Within ωB97M-V//ωB97X-D3(BJ), the gas-phase dissociative ionization e⁻ + MoO(acac)2 → Mo(acac)2 + O⁺ + 2 e⁻ (acac: acetylacetonato) (remark: not checked against measurements) is found to have a 0 K thermochemical threshold energy of 19.88 eV.
Within r2SCAN with spin–orbit coupling + Boltzmann transport with a constant mean free path, ScSn$_{2}$ (space group I4$_{1}$/amd) (DFT-r2SCAN optimised crystal structure) (remark: not checked against measurements) is found to have a transverse orbital magnetoresistance ratio averaged over three axes for field times mean free path of 100 T nm of 3.7 %, a transverse orbital magnetoresistance ratio averaged over three axes for field times mean free path of 1000 T nm of 86 %, an orbital LMR at B × MFP = 100 T nm (mean of three axes) of 1.5 % and an orbital LMR at B × MFP = 1000 T nm (mean of three axes) of 23 %.
An O atom (bonded to 3 In and 1 Zn; 3.89 Å from the defect) at interstitial H (charge +1; as a hydroxyl; nearest metals Zn at 2.5 Å, Zn at 2.5 Å, In at 2.6 Å, Zn at 2.7 Å and In at 2.7 Å) in amorphous In-Ga-Zn oxide (In:Ga:Zn = 1:1:4) was studied in LAK on r2SCAN geometries (remark: such values missed their lab check; a learned potential made the glass; includes a lasting rearrangement of the glass), where its electric quadrupole coupling constant C_Q of the O-17 nucleus equals -2.22 MHz.
Within DFT-HSE06, vanadium (V, which isn't a vacancy) on La's site in hexagonal La2O3 (space group P-3m1) (in its lowest form at each charge) (remark: not checked against measurements) is found to have an Ω$_{rel}$ at q = 0 of -3.2 Å3.
Within LAK on r2SCAN geometries, zinc-blende SiC (3C, F-43m) with 6.25% P substitution on the Si sublattice (3.0×10²¹ dopants/cm³) (regularly spaced neutral dopants, constrained to the pristine r2SCAN cell, no SO coupling) (remark: the same calculation in HSE06 missed its lab check) is found to have a calculated band gap change of the undoped host at the same electron concentration in a jellium background of -0.103 eV, an optical effective mass m*$_{opt}$ of the dopant-free host with as many extra electrons and a uniform neutralizing background of 0.414 mₑ and an unscreened ħω_p (undoped host, same electron count, jellium background) of 3.17 eV.
Within optB88-vdW//r2SCAN+rVV10, an inhibitor layer of dichlorodimethylsilane (bound by SiMe2Cl2 → SiC2H6Cl* + Cl*) on bare (100) face of TiN (lateral cell area: 1.78 nm²) (remark: r2SCAN+rVV10 missed its lab check on layers' densities and losses; its electronic state is in doubt) is found to have a θ$_{sat}$, until sites run out or further molecules gain over 0.5 eV less than the first of 1.7 molecules per nm².
Within optB88-vdW//rev-vdW-DF2, cyclo[CCH$_{2}$CH$_{2}$CHCH(O)CH$_{2}$CH$_{2}$CH]* → cyclo[CCCH$_{2}$CH$_{2}$CH(O)CHCH$_{2}$CH$_{2}$]* + H* on Ir(211) (remark: not checked against measurements) is found to have a reaction energy for separately adsorbed reactants and products of -0.49 eV.
Within DLPNO-CCSD(T)/CBS//B3LYP-D4 plus ωB97M-V/SMD solvation, the NH$_{3}$-facilitated splitting of the Si–N linkage of Si(OH)$_{3}$-NH$_{2}$ (a molecular model of silicon nitride) by water in aqueous media (with 3 extra explicit water molecules and 1 M etchant, via an associative route) (remark: this method missed its lab check) is found to have a ΔG of the reactant complex vs. separated reactants (25 °C) of 33.5 kJ/mol, a ΔG‡(TS1) vs. separated reactants (Si–O formation + H transfer, 25 °C) of 49.8 kJ/mol, a ΔG of the first intermediate (adduct) vs. separated reactants at 25 °C of 23.6 kJ/mol, a relative Gibbs energy of the adduct INT2 (25 °C, separated reactants as zero) of 0.2 kJ/mol, a G(TS3, Si-N breaking) − ΣG(isolated reactants) at 25 °C of 13.0 kJ/mol and a Gibbs free energy of the product complex relative to the separated reactants at 25 °C of -33.4 kJ/mol.
Within DFT-PBEsol, anatase TiO$_{2}$ with 1 Ti replaced by Mg plus 1 Mg interstitial per 8 f.u. (lowest in energy of the arrangements tried, relaxed to σ$_{ij}$ = 0, P1 space group, ideal anatase frame with a ≤ b, one domain, fixed-strain response at 0 K) (remark: the same calculation in r2SCAN+rVV10 missed its lab check; the cell is polar, so this may be a frozen ferroelectric's response) is found to have a mean static relative permittivity of 41.5, a static relative permittivity along the a axis of 47.0, a b-axis static dielectric constant of 45.9 and a static permittivity ε$_{c}$ of 31.4.
Within r2SCAN+rVV10, ZnMe2 adsorbed on Ru(0001), with a quarter layer of O in hcp hollows (2×2) (coverage 0.99 per nm², intact) (remark: at best metastable, as a reacted form is lower in r2SCAN+rVV10) is found to have a shortest bond from adsorbate Zn to surface Ru of 2.83 Å, a largest Δd(Zn-C) on adsorption of 0.037 Å and a largest Δd(C-H) on adsorption of 0.032 Å.
The reaction La* + 3 F* + 2 NH3(g) → La vacancy + LaF3(NH3)2(g) at a top La atom (originally bonded to 9 F) on (0001) LaF$_{3}$ surface (lateral cell area of 1.33 nm²) was studied in rev-vdW-DF2//r2SCAN+rVV10 (remark: not checked against measurements), where its overall reaction energy, normalised to the number of atoms removed equals 3.66 eV.
Within DFT-r2SCAN, Si(110) (space group Fd$\bar{3}$m) (slab thickness 19.2 Å, stepped cut, lateral cell dimensions 7.69 × 10.88 Å, one of the two faces, Si at depth 0.42 Å from its uppermost atom) is found to have a net Bader charge of -0.23 e and a shortest Si-Si interatomic distance of 2.29 Å.
the dissociation of adsorbed MoO$_{2}$Cl$_{2}$ into adsorbed MoOCl$_{2}$ and O on B-precovered Mo(110) (23.2 B atoms per nm²) (simulation cell of 1.12 nm² in the surface plane) was studied in harmonic transition-state theory on r2SCAN+rVV10//rev-vdW-DF2 (remark: the same calculation in rev-vdW-DF2 missed its lab check on clean surfaces' barriers; may be too fast, as any rise to the separated fragments isn't counted), where its log10(k$_{1}$/s⁻¹), forward step, T = 200 °C equals 7.7, its log10(k$_{1}$/s⁻¹), forward step, T = 300 °C equals 8.5, its log10(k$_{1}$/s⁻¹), forward step, T = 400 °C equals 9.1 and its log10 of the reactive sticking coefficient at 300 °C equals 0.0.
the gas-phase dissociative ionization e⁻ + NEtMe → C2H5 + NMe⁺ (rearranged) + 2 e⁻ (parent molecule: ethylmethylaminyl radical) was studied in PBE0-D3(BJ)//ωB97X-D3(BJ) (remark: not checked against measurements), where its 0 K thermochemical threshold energy equals 10.69 eV.
Within CCSD(T)//ωB97X-D3(BJ), the gas-phase dissociation AlMe(SiH3) → Al(SiH3) + CH3 (remark: not checked against measurements) is found to have a ΔE$_{diss}$(0 K) of 2.01 eV.
Within LAK on r2SCAN geometries, an O atom (bonded to 2 In, 1 Ga and 1 Zn; 3.83 Å from the defect) at interstitial H (charge -1; as H on metal; nearest metals Zn at 1.6 Å, Zn at 1.7 Å, Zn at 2.9 Å, Zn at 3.1 Å and In at 3.3 Å) in amorphous InGaZnO4 of low density (5.53 g/cm³) (remark: such values missed their lab check; a learned potential made the glass; usually not the lowest form at this charge) is found to have an electric quadrupole coupling constant C_Q of the O-17 nucleus of 3.35 MHz.
the second transition state in the aqueous cleavage of the Si-N bond of Si(OSiH3)2(OH)-NHSiH3 (a cluster model of silicon oxynitride) by acid hydrolysis with H3O⁺ (3 further explicit waters, etchant at 1 mol/L, associative path; at this point: Si-N breaks and H transfer) was studied in ωB97M-V/SMD//B3LYP-D4, where its Wiberg bond index of the Si–N bond to the leaving group equals 0.18, its IAO partial charge of the central Si equals 1.92 e and its intrinsic atomic orbital (IAO) charge of the departing nitrogen equals -0.98 e.
rhombohedral P (DFT-r2SCAN optimised crystal structure) was studied in LAK + Boltzmann transport with a constant mean free path (remark: the same calculation in r2SCAN missed its lab check; without dispersion, so weakly bound layers or chains may lie too far apart; the mean Hall coefficient's sign depends on the scattering that is assumed), where its ordinary R$_{H}$ at 295 K (H ∥ a, low-field limit, negative if electron-like) equals 27.5 ×10⁻¹⁰ m³/C, its weak-field ordinary Hall constant at 295 K for a c-axis field (positive if hole-like) equals -7.58 ×10⁻¹⁰ m³/C and its direction-averaged initial slope dρ_H/dB of the ordinary Hall resistivity at 295 K (negative if electron-like) equals 15.8 ×10⁻¹⁰ m³/C.
Within transition-state theory on ωB97M-V//r2SCAN+rVV10, methanesulfonic acid adsorbed on amorphous HfO$_{2}$ surface bearing 6.7 OH groups per nm² (10 Pa gas pressure, 1.19 nm² cell) (remark: not checked against measurements; one patch of a glass that a learned potential made) is found to have a log10 θ$_{mol}$,eq (fractional, non-reactive) at 250 °C of -2.4.
the sublimation Zn2(C9H18NS2)4(s) → Zn2(C9H18NS2)4(g) (C9H18NS2 has SMILES CCCCN(CCCC)C(=S)[S-]) (molecular crystal, space group P21/c, 4 formula units per primitive cell, an ordered model of a disordered crystal) was studied in rev-vdW-DF2 (remark: this method missed its lab check on differences between like compounds; this functional's sublimation energies depend on the pseudopotentials), where its static sublimation energy without vibrational contributions equals 323.1 kJ/mol, its enthalpy of sublimation at 298 K, estimated as the static sublimation energy minus 2RT equals 318.2 kJ/mol, its rigid-molecule static sublimation energy (in-crystal molecular geometry) equals 355.1 kJ/mol and its negative of the monomer deformation energy in the crystal (−E$_{def}$) equals -31.9 kJ/mol.
A free-standing 0.57 nm diameter [100] nanowire of WSi2 (space group I4/mmm) (6 atoms per repeat, as W2Si4) was studied in PBEsol on rescaled r2SCAN geometries (remark: not checked against measurements; partly reconstructed from the ideal cut), where its excess energy with respect to bulk at 0 K equals 1.640 eV atom⁻¹ and its excess energy per unit nominal surface area at 0 K equals 2.77 J m⁻².
Within ωB97X-D3(BJ), gaseous GeH3(NCO)⁻ (doublet, anion of: (isocyanato)germane) is found to have a shortest center-to-ligand Ge-H distance of 1.556 Å, a maximum Ge–H distance (central atom to ligand) of 1.631 Å, a Ge–N interatomic distance of 2.261 Å, a smallest hydrogen–germanium–hydrogen angle of 101 deg, a widest angle at germanium between two Ge–H bonds of 105 deg and a minimum bond angle θ(H–Ge–N) of 92 deg.
the gas-phase dissociative ionization e⁻ + SiMe(OSiH3) → Si(OSiH3)⁺ + CH3 + 2 e⁻ was studied in CCSD(T)//ωB97X-D3(BJ) (remark: not checked against measurements), where its 0 K thermochemical threshold energy equals 9.38 eV.
the hydrogen–manganese neutral-atom pair in isolation (spin-polarized (unrestricted), lowest state found) was studied in scalar-relativistic r2SCAN, where its ⟨S²⟩ at 1.2 Å equals 6.16 and its ⟨S²⟩ at 1.3 Å equals 6.24.